Computed values

| crystal | functional | remark | result |
|---|---|---|---|
| cubic Mg<sub>2</sub>Ge(110) covered by cubic SrSe(100) | r2SCAN+rVV10 with HSE06 band edges | - | VBO (SrSe − Mg<sub>2</sub>Ge) -2.47 eV; CBO (SrSe − Mg<sub>2</sub>Ge) 0.0510 eV |
| cubic Lu<sub>2</sub>O<sub>3</sub>(100) covered by tetragonal WO<sub>3</sub>(001) | r2SCAN+rVV10 with HSE06 band edges | - | VBO (WO<sub>3</sub> − Lu<sub>2</sub>O<sub>3</sub>) -0.583 eV; CBO (WO<sub>3</sub> − Lu<sub>2</sub>O<sub>3</sub>) -4.63 eV |
| hexagonal K<sub>3</sub>P(0001) covered by orthorhombic AlGaN<sub>2</sub>(100) [wurtzite (11-20)], fit 2 | r2SCAN+rVV10 with HSE06 band edges | - | VBO (AlGaN<sub>2</sub> − K<sub>3</sub>P) -1.90 eV; CBO (AlGaN<sub>2</sub> − K<sub>3</sub>P) 1.61 eV |
| P42/mnm MgF2(101) on Pnma GeS(100) | r2SCAN+rVV10 with HSE06 band edges | - | VBO (MgF<sub>2</sub> − GeS) -5.55 eV; CBO (MgF<sub>2</sub> − GeS) 2.39 eV |
| cubic YN(100) covered by cubic ScN(100) | r2SCAN+rVV10 with HSE06 band edges | - | VBO (ScN − YN) 0.298 eV; CBO (ScN − YN) 0.157 eV |
| I-42d CdSnP2(110) on P-4m2 AlInAs2(100) [zincblende (110)] | r2SCAN+rVV10 with HSE06 band edges | - | VBO (CdSnP<sub>2</sub> − AlInAs<sub>2</sub>) -0.211 eV; CBO (CdSnP<sub>2</sub> − AlInAs<sub>2</sub>) -0.410 eV |
| Fm-3m SrS(100) on Pnma SrCaGe(100) | r2SCAN+rVV10 with HSE06 band edges | - | VBO (SrS − SrCaGe) -2.76 eV; CBO (SrS − SrCaGe) -0.205 eV |
| orthorhombic MoO<sub>3</sub>(100) covered by cubic PbS(100) | r2SCAN+rVV10 with HSE06 band edges | - | VBO (PbS − MoO<sub>3</sub>) 3.08 eV; CBO (PbS − MoO<sub>3</sub>) 0.322 eV |
| PbFCl-type BaHBr(001) covered by rock-salt NaI(100) | r2SCAN+rVV10 with HSE06 band edges | - | VBO (NaI − BaHBr) -0.414 eV; CBO (NaI − BaHBr) -0.0258 eV |
| P-4m2 InGaP2(100) [zincblende (110)] on P4/nmm BaZrN2(001) | r2SCAN+rVV10 with HSE06 band edges | - | VBO (InGaP<sub>2</sub> − BaZrN<sub>2</sub>) -0.656 eV; CBO (InGaP<sub>2</sub> − BaZrN<sub>2</sub>) -0.859 eV |
| rhombohedral RbErS<sub>2</sub>(0001) covered by rhombohedral KYS<sub>2</sub>(0001), fit 2 | r2SCAN+rVV10 with HSE06 band edges | 4f levels left out | VBO (KYS<sub>2</sub> − RbErS<sub>2</sub>) -0.0543 eV; CBO (KYS<sub>2</sub> − RbErS<sub>2</sub>) 0.0349 eV |
| orthorhombic Al<sub>4</sub>CO<sub>4</sub>(110) covered by hexagonal AlN(10-10) | r2SCAN+rVV10 with HSE06 band edges | - | VBO (AlN − Al<sub>4</sub>CO<sub>4</sub>) -0.0760 eV; CBO (AlN − Al<sub>4</sub>CO<sub>4</sub>) 0.360 eV |